Simulation summary

Cs2Po5 (C2/m), (001) surface, 10.6 Å film
functional: HSEsol
electron affinity: 2.86 eV

Mg2Si (Fm-3m), (111) surface, 11.0 Å film
functional: HSE06@PBE
electron affinity: 2.57 eV

Tl₃SeF (P2₁/m, No. 11), (010) slab, 6.3 Å film
functional: r2SCAN
electron affinity: 3.08 eV

strontium platinum hydride Sr₂PtH₆ (Cmce, No. 64), (110) slab, 5.1 Å film
functional: PBEsol
electron affinity: 1.98 eV

rubidium manganese vanadium bromide RbMnVBr₆ (P312, No. 149), (11-20) slab, 10.0 Å film
functional: HSE06
electron affinity: 5.18 eV

SrHOBr (P63mc), (11-20) surface, 6.2 Å film
functional: MS-PBEl
electron affinity: 1.30 eV

NaReO4 (I41/a), (001) surface, 11.5 Å film
functional: LDA
electron affinity: 4.87 eV

SiTe, sheet
functional: r2SCAN+D3(BJ)-ATM
electron affinity: 3.86 eV

YInSe3 (R3c), (11-20) surface, 14.1 Å film
functional: r2SCAN
electron affinity: 4.79 eV

NaCd2InS4 (I-42m), (100) surface, 6.0 Å film
functional: HISS
electron affinity: 3.75 eV

In2TeS, sheet
functional: HSE12
remark: doubtful
electron affinity: 4.37 eV

cesium thallium antimonide Cs₂TlSb (P2₁/m, No. 11), (010) slab, 7.1 Å film
functional: rSCAN
electron affinity: 1.85 eV